Calculated properties

| formula | symmetry | case | theory | γ_surf [J/m²] |
|---|---|---|---|---|
| arsenopyrite FeAsS(010) slab | - | 11.2 Å film | MACE-MPA-0 (machine-learned potential) | 1.06 |
| BeLiP(100) slab | P4/nmm, No. 129 | 7.2 Å film | PBE | 0.71 |